Calculated properties

Formula; Case; Theory; Imaginary-mode wavenumber (magnitude) [1/cm]; Additional inter-reactant Ni–H bond distance [Å]; Mayer bond order (MBO) of the additional Ni–H bond linking the reactants; Additional inter-reactant C–Si bond distance [Å]; Mayer bond order (MBO) of the additional C–Si bond linking the reactants; q_Hirshfeld (first reactant fragment) [e]
transition state of the gas-phase silylation Ni(CH2CHCH2)Cp + SiH2Cl2 → Ni(SiHCl2)Cp + CH3CHCH2; on the S = 0 spin surface; ωB97X-D3(BJ); 747; 1.42; 0.60; 2.96; 0.14; 0.09